DFT results

aqueous cleavage of the Si-H bond of Si(SiH3)(PH2)(OH)-H (a cluster model of silicon with phosphorus) by F⁻, 3 additional explicit H₂O, etchant at 1 mol L⁻¹, associative reaction path; ωB97M-V/SMD//B3LYP-D4 (remark: this method missed its lab check; no saddle was found, so a constrained structure stands in for it); Gibbs free energy of TS2 (Si–H bond cleavage) relative to the separated reactants at 25 °C 83.1 kJ/mol